First-principles data

With r²SCAN, we obtain for LaAu3F12 (R-3c) a mean Bader atomic volume of lanthanum of 17.1 Å^3, a mean Bader atomic volume of gold of 19.5 Å^3 and a mean Bader atomic volume of fluorine of 14.9 Å^3.

With r2SCAN+U, we obtain for Sr2HoMoO6 (P21/c) a shortest Mo–O bond length of 1.93 angstrom, a shortest Ho–O bond length of 2.19 angstrom and a shortest Sr–O bond length of 2.52 angstrom.

With r2SCAN+rVV10, we obtain for RbKLiAs (R3m) a shortest Li–As bond length of 2.83 angstrom, a shortest K–Li bond length of 3.28 angstrom and a shortest Rb–As bond length of 3.48 angstrom.

Calculations on monoclinic LiMgCl3 (C2/m) with r2SCAN with spin–orbit coupling yield a valence-band spin-splitting energy of 0.00 meV, a spin-splitting parameter α of the valence band of 0.00 eV Å, an energy separation of the spin-split conduction bands of 0.00 meV and a conduction-band spin-splitting coefficient α of 0.00 eV Å.

With r²SCAN, we obtain for orthorhombic Sc2TiCo2 (Immm) a maximum spin moment within an atomic sphere of 0.25 μ_B.

Calculations on Sr2ZrGeO6 (Fm-3m) with r²SCAN yield a n(Zr 4d) per atom summed over filled states of 1.9, a centroid of the occupied Zr 4d PDOS (E_VBM = 0) of -3.23 eV, a n(Ge 4s) per atom summed over filled states of 0.6, a centroid of the occupied Ge 4s PDOS (E_VBM = 0) of -7.38 eV, a n(Ge 4p) per atom summed over filled states of 0.9 and a centroid of the occupied Ge 4p PDOS (E_VBM = 0) of -4.54 eV.

Calculations on monoclinic FeTa2S6 (Cm) with r2SCAN with spin–orbit coupling yield a valence-band spin-splitting energy of 2 meV and an energy separation of the spin-split conduction bands of 4 meV.

With r2SCAN+rVV10 shifted to the HSE06 gap, we obtain for triclinic C14H32N6 (P-1) a RI at 589 nm (vibration direction 45° from a) of 1.65, a refractive index at 589 nm at 42° to the c axis of 1.66 and a refractive index at 589 nm for light polarized at 13° to b of 1.68.

With r²SCAN, we obtain for trigonal Sc39N34 (P-3m1) an electron population outside the atomic regions per formula unit of 3.41.

Calculations on BaPd2GaSb (P4/nmm) with r²SCAN yield an interband part of Im ε(ω) at a photon energy of 0.5 eV of 45, an interband part of Im ε(ω) at a photon energy of 0.75 eV of 48, an interband part of Im ε(ω) at a photon energy of 1 eV of 31, an interband part of Im ε(ω) at a photon energy of 1.25 eV of 22, an interband part of Im ε(ω) at a photon energy of 1.5 eV of 16 and an interband part of Im ε(ω) at a photon energy of 2 eV of 8.5.

Calculations on monoclinic Ca3Pt3Ge (C2/m) with r²SCAN yield a C11 of 110 GPa, a C12 of 59.8 GPa, a C13 of 64.0 GPa, a C22 of 93.9 GPa, a C23 of 57.8 GPa and a C33 of 97.9 GPa.

With r2SCAN+rVV10, we obtain for monoclinic La4IrTe2Se (P2/m) a reflectance at 450 nm of 36 %, a reflectance at 550 nm of 29 %, a reflectance at 633 nm of 24 % and a reflectance at 650 nm of 24 %.

Calculations on monoclinic Rb8O3F2 (C2/m) with r2SCAN+rVV10 yield a hole effective mass mh* at 2° from [001] of 15 m₀.

With r²SCAN, we obtain for Ni5Rh4Ir (C2/m) a modulus of elasticity in shear of 115 GPa, a modulus of elasticity in tension of 298 GPa, a Poisson ratio (ν) of 0.29, a ρ_calc of 12 g/cm3, a K of 239 GPa and an AU of 0.53.

With r²SCAN, we obtain for cubic NbW2Mo (F-43m) a compression modulus of 272 GPa.

Calculations on triclinic C16H12N2O2 (P-1) with r2SCAN+rVV10 yield a mean Bader atomic volume of carbon of 9.9 Å^3, a mean Bader atomic volume of hydrogen of 5.8 Å^3, a mean Bader atomic volume of oxygen of 16.4 Å^3 and a mean Bader atomic volume of nitrogen of 11.3 Å^3.